formula  symmetry  system  functional  result
GdTaO4  P2/c  -1% biaxial strain in the (001) plane  HSE  lowest zone-centre optic mode frequency (negative when imaginary) 109.4 1/cm
ZrTi2TaN4  R3m  -  SOGGA  electronic density of states near the Fermi level (within about 0.2 eV) 0.396 states/eV per atom